Calculated properties

| compound | case | theory | result |
|---|---|---|---|
| gaseous VH(vinyl)3 | name: hydridotrivinylvanadium | ωB97M-V//ωB97X-D3(BJ) | energy change of the cation on relaxation from the neutral geometry (with rearrangement) -3.31 eV; anion energy change on relaxation from the neutral geometry (with rearrangement) -1.33 eV |
| gaseous RuH(hfac)(CO)2 | name: dicarbonyl(hexafluoroacetylacetonato)hydridoruthenium | ωB97M-V//ωB97X-D3(BJ) | energy change of the cation on relaxation from the neutral geometry -0.45 eV; energy of the optimised anion relative to the vertically formed anion -0.37 eV |
| gaseous Ge(NH2)(dmamp) | name: amido(1-dimethylamino-2-methyl-2-propoxo)germanium | ωB97M-V//ωB97X-D3(BJ) | energy change of the cation on relaxation from the neutral geometry -0.59 eV |
| gaseous TePhCl | name: chloro(phenyl)tellurium | ωB97M-V//ωB97X-D3(BJ) | energy change of the cation on relaxation from the neutral geometry -0.26 eV; energy of the optimised anion relative to the vertically formed anion -0.99 eV |